DFT results

Q: What does r²SCAN give for MnN (manganese mononitride) (Pmmn)?
A: The stiffness matrix element C44 is 34.4 GPa, the stiffness matrix element C55 is 39.9 GPa and the stiffness matrix element C66 is 56.2 GPa.